Simulation summary

Sc2PdCu2 [P4/mbm] was studied in PET-OMat-S (machine-learned potential) (remark: doubtful: the cell is unstable against strain in DFT), where its stiffness matrix element C11 equals 82.97 GPa, its stiffness matrix element C12 equals 147.7 GPa, its stiffness matrix element C13 equals 78.28 GPa, its stiffness matrix element C33 equals 119.0 GPa and its stiffness matrix element C44 equals 36.86 GPa.

Within DFT (r2SCAN), a neutral Y interstitial in Y5Rh2Pt [Fmmm] (32-atom cell) is found to have a maximum host-atom displacement of 2.539 Å.

Within EV93, K3AgH4 [Imm2] (remark: doubtful) is found to have a harmonic average of the effective mass of holes over crystal directions of 1.763 m0.

Within DFT (r2SCAN), V2Co2Zn [P4/mbm] is found to have a unit cell dimension a of 6.714 Å and a lattice parameter c of 2.689 Å.